Simulation summary

[harmonic transition-state theory on r2SCAN+rVV10//rev-vdW-DF2] the reaction SiOC(CH3)(CHC(CH3)(O))* → acac* + Si* on Mo(111), acac: acetylacetonate (remark: the same calculation in rev-vdW-DF2 missed its lab check on barriers; the barrier may be too low, as DFT didn't follow the whole path): log10(k1/s⁻¹), forward step, T = 200 °C = 7.8, log10(k1/s⁻¹), forward step, T = 300 °C = 8.8, log10(k1/s⁻¹), forward step, T = 400 °C = 9.4, log10 of the reverse reaction rate per site in s⁻¹ at unit coverages and 300 °C = 0.6
[harmonic transition-state theory on rev-vdW-DF2] reaction cyclo[CH(CH(CH3)2)CH2CH2CH(CH3)CH2CH2]* → cyclo[C(CH(CH3)2)CH2CH2CH(CH3)CH2CH2]* + H* on Ru(10-15) (remark: this method missed its lab check on barriers): log10(k1/s⁻¹), forward step, T = 200 °C = 6.9, log10(k1/s⁻¹), forward step, T = 300 °C = 7.9, log10(k1/s⁻¹), forward step, T = 400 °C = 8.6, log10 of the reverse reaction rate per site in s⁻¹ at unit coverages and 300 °C = 5.0, log₁₀ of the surface reaction probability per collision from the gas phase at 300 °C = 0.0
[harmonic transition-state theory on r2SCAN+rVV10//rev-vdW-DF2] Ir(cyclo-C(CHCH3)CHCHCHCH)* → Ir* + cyclo-C(CHCH3)CHCHCHCH* on Ir(111) (remark: the same calculation in rev-vdW-DF2 missed its lab check on barriers): log10(k1/s⁻¹), forward step, T = 200 °C = -0.6, log10(k1/s⁻¹), forward step, T = 300 °C = 1.7, log10(k1/s⁻¹), forward step, T = 400 °C = 3.3, log10 of the reverse reaction rate per site in s⁻¹ at unit coverages and 300 °C = 1.9
[harmonic transition-state theory on r2SCAN+rVV10//rev-vdW-DF2] O* + HI* → I* + OH* on Rh(111) (remark: the same calculation in rev-vdW-DF2 missed its lab check on barriers; a lower minimum lies just before the saddle; the slab's lower magnetic state isn't used): log10 of the forward rate constant in s⁻¹ at 200 °C, per site at unit coverages = 13.0, log10 of the forward rate constant in s⁻¹ at 300 °C, per site at unit coverages = 13.0, log10 of the forward rate constant in s⁻¹ at 400 °C, per site at unit coverages = 12.9